Computed values

Crystal & Case & Theory & Remark & Result \\
\hline
NO surface species on an WSi₂(112) slab (tetragonal, Si-terminated) & - & optB88-vdW//rev-vdW-DF2 & the same calculation in rev-vdW-DF2 missed its lab check; the surface itself rearranges & adsorption energy (negative if bound) -2.71 eV; formation energy (against NH3(g), H2O(g) and H2(g)) 1.39 eV \\
(benzene)(1,3-cyclohexadiene)ruthenium adsorbed on Co(0001), with a full layer of H in fcc hollows & coverage 1.19 per nm², intact & r2SCAN+rVV10 & not checked against measurements & adsorption energy (negative if bound) -0.68 eV \\
NF₃ on the clean bixbyite Y₂O₃(111) surface & coverage 0.52 per nm², intact & RPBE-D3//r2SCAN+rVV10 & not checked against measurements; at best metastable, as a reacted form is lower in r2SCAN+rVV10 & adsorption energy (negative if bound) -0.21 eV \\
SnCl4 adsorbed on fluorinated monoclinic HfO2(-111), with 18.3 F per nm² & coverage 0.76 per nm², intact & rev-vdW-DF2//r2SCAN+rVV10 & not checked against measurements; the surface is metastable, as it has a lower form & adsorption energy (negative if bound) -0.40 eV \\
SiH3OC(CH3)(CHC(CH3)(O)) adsorbed on Co/Si-terminated CoSi2(110) & - & optB88-vdW//rev-vdW-DF2 & the same calculation in rev-vdW-DF2 missed its lab check; a lower, chelated state may have been missed; some starts fell apart, so it may be short-lived & adsorption energy (negative if bound) -1.95 eV; formation energy (against CH4(g), H2O(g), SiH4(g) and H2(g)) 3.05 eV \\
WO₂Cl on W(110) & - & optB88-vdW//rev-vdW-DF2 & the same calculation in rev-vdW-DF2 missed its lab check & adsorption energy (negative if bound) -5.27 eV; formation energy (against W(s), HCl(g), H2O(g) and H2(g)) -3.85 eV \\
pyridine adsorbed on fluorinated anatase TiO2(101), with 5.2 terminal F and 5.2 bridging F per nm² & coverage 0.86 per nm², intact & rev-vdW-DF2//r2SCAN+rVV10 & not checked against measurements & adsorption energy (negative if bound) -0.69 eV \\
adsorbed MoOCl₄ on Mo(110) with preadsorbed Cl at 5.3 atoms/nm² & 1.12 nm² cell & RPBE//rev-vdW-DF2 & the same calculation in rev-vdW-DF2 missed its lab check on clean surfaces; the layer rearranges into a higher form than its reference, and a lower one may exist; it may split as it lands & adsorption energy (negative if bound) -1.92 eV \\
Zr(NEtMe)4 adsorbed on TiN(111), with a full layer of O in the places of the next N & coverage 0.68 per nm², intact & r2SCAN+rVV10 & not checked against measurements; an idealized termination; a bond of the surface opens & adsorption energy (negative if bound) -2.18 eV \\
EtSH adsorbed on α-cristobalite SiO2(101) with 4.9 Si-CH3 per nm² & coverage 0.61 per nm², intact & CCSD(T)-corrected RPA+rSE//r2SCAN+rVV10 & not checked against measurements & adsorption energy (negative if bound) -0.30 eV \\
N(CH₃)₃ adsorption on Ni-terminated δ-Ni₂Si(100), axes ordered b < a < c & - & rev-vdW-DF2 & this method missed its lab check & adsorption energy (negative if bound) -1.51 eV; formation energy (against CH4(g), NH3(g) and H2(g)) 1.12 eV \\
trisilylamine adsorbed on bare Si0.5Ge0.5(100), with buckled dimers (p(2×2)) & coverage 0.82 per nm², intact & ωB97M-V//r2SCAN+rVV10 & the same calculation in r2SCAN+rVV10 missed its lab check; one random arrangement of the alloy; at best metastable, as a reacted form is lower in r2SCAN+rVV10 & adsorption energy (negative if bound) -1.33 eV \\